Simulation summary

| crystal | symmetry | system | theory | result | measured |
|---|---|---|---|---|---|
| Y₃Ir | #63 | - | DFT-r2SCAN | principal EFG component V_zz at the Ir site 22.2 ×10²¹ V/m²; EFG asymmetry parameter η at the Ir site 0.42; Ir quadrupolar coupling constant C_Q (absolute value) 438 MHz; max. NQR freq. (Ir) 225 MHz | - |
| VNiPt₂ | #123 | - | r²SCAN+SOC | orbital moment μ_L of V for spins parallel to the c axis -0.016 μB; orbital moment μ_L of Ni for spins parallel to the c axis -0.004 μB; orbital moment μ_L of Pt for spins parallel to the c axis 0.053 μB; m_orb(V) for M ∥ a -0.014 μB; m_orb(Ni) for M ∥ a 0.002 μB; m_orb(Pt) for M ∥ a 0.050 μB | - |
| ScCoIr₂Ga₄ | #166 | - | DFT-r2SCAN | principal EFG component V_zz at the Ir site 1.17 ×10²¹ V/m²; EFG asymmetry parameter η at the Ir site 0.53; Ir quadrupolar coupling constant C_Q (absolute value) 23.2 MHz; max. NQR freq. (Ir) 12.1 MHz | - |
| Ni₅Pd₂Pt₂ | #12 | - | DFT-r2SCAN | EFG asymmetry parameter η at the Pd site 0.65; principal EFG component V_zz at the Pt site 0.70 ×10²¹ V/m²; EFG asymmetry parameter η at the Pt site 0.50 | - |
| Ni(CO₃)(O₂) | #1 | - | r²SCAN+U+rVV10 shifted to the HSE06 gap | threshold energy for direct absorption of 1 per micrometer 3.41 eV; theoretical absorption onset relative to the band gap 0.07 eV; threshold energy for direct absorption of 10 per micrometer 3.43 eV; linear absorption coefficient (direct transitions, 589 nm) 0.00 per μm; ideal PCE at 0.5 μm absorber thickness (direct transitions only) 1.6 % | - |
| Li2Hg2TeO6 | C2/m | - | DFT-r2SCAN | principal EFG component V_zz at the Hg site -62.3 ×10²¹ V/m²; EFG asymmetry parameter η at the Hg site 0.20 | - |
| FeScIrO6 | P-31c | - | DFT-r2SCAN | Curie point T_c 344 K; mean-field transition temperature T_MF 505 K; Weiss temperature -500 K; total magnon bandwidth W_mag 95 meV; magnon stiffness 498 meV Å²; micromagnetic exchange constant 4.1 pJ/m | - |
| VFe3Ni4 | I4/mmm | - | r²SCAN+SOC | magnetocrystalline anisotropy K -0.38 MJ/m³; anisotropy energy E_ani -0.027 meV per magnetic atom | - |
| R3m BaTiO₃(112̄0)/P2₁/c La₂Si₂O₇(011) stack | - | - | r²SCAN+rVV10 | interfacial dipole energy 1.65 eV | - |
| lithium iodide (LiI) | #225 | - | revPBE+D3 | ν_TO(Γ) 188 cm^-1 | zone-centre TO phonon = 144 cm⁻¹ (NaCl structure) |
| Y2NiAuC | P4/mmm | 197Au Mössbauer spectrum | DFT-r2SCAN | Au quadrupole splitting -0.68 mm/s; principal EFG component V_zz at the Au site -6.40 ×10²¹ V/m²; EFG asymmetry parameter η at the Au site 0.00 | - |
| Cs4AuSe | I41/amd | - | DFT-r2SCAN | principal EFG component V_zz at the Au site 6.83 ×10²¹ V/m²; EFG asymmetry parameter η at the Au site 0.00 | - |
| ZnCrSnSe₄ | #74 | - | r²SCAN+SOC | orbital moment μ_L of Cr for spins parallel to the c axis -0.006 μB; m_orb(Cr) for M ∥ a -0.003 μB | - |
| CsCoUS₃ | #63 | - | r²SCAN+rVV10 | D(E_F) 0.26 per eV per atom; band value of the electronic specific heat coefficient 3.72 mJ/(mol K²) | - |
| HoAu | #63 | - | DFT-r2SCAN | principal EFG component V_zz at the Au site 21.5 ×10²¹ V/m²; EFG asymmetry parameter η at the Au site 0.06; Au quadrupolar coupling constant C_Q (absolute value) 284 MHz; max. NQR freq. (Au) 142 MHz | - |
| CoTi₄S₈ | #12 | - | r²SCAN+SOC | magnetocrystalline anisotropy K 0.11 MJ/m³; anisotropy energy E_ani 0.15 meV per magnetic atom | - |